Simulation summary

According to PBEsol, Pb substituting for Ga in GaAl3P2Sb2 (Amm2) (1 in 4) has a ΔE$_{sub}$ of 1.29 eV.
According to r2SCAN+SOC, a $\mathrm{Bi_{Sb}}$ center (9-fold site) in Pd$_2$Sb (Cc) (1 in 12) (remark: doubtful: it includes the strain energy of another functional's geometry) has a ΔE$_{sub}$ of 0.91 eV.
At the r2SCAN level, S substituting for Te in PbCdSeTe (R3m) (1 in 7) shows a ΔE$_{sub}$ of -0.22 eV.
At the HSE06 level, a $\mathrm{Fe_{Zn}}$ center in ZnWO$_4$ (zinc tungstate) (P2/c) (1 in 4) shows a ΔE$_{sub}$ of -0.26 eV.